| crystal | space group | case | theory | phononic part of the thermal conductivity [W m⁻¹ K⁻¹] | κ_L (isotopically pure) [W m⁻¹ K⁻¹] | κ_ph with boundary scattering for 100 nm grains [W m⁻¹ K⁻¹] | thermal diffusivity α (lattice only) [mm²/s] | ρc_v [MJ/(m³ K)] | heat-capacity-weighted anharmonic phonon linewidth as a percentage of frequency |
|---|---|---|---|---|---|---|---|---|---|
| Ba2CaP2 | P21/c | at 600 K | r2SCAN+rVV10 | 0.62 | 0.62 | 0.56 | 0.50 | 1.24 | 5.8 |
| ScGeMoO6 | P4_2nm | T/K = 600 | r2SCAN+U | 5.6 | 5.6 | 4.6 | 1.6 | 3.52 | 4.5 |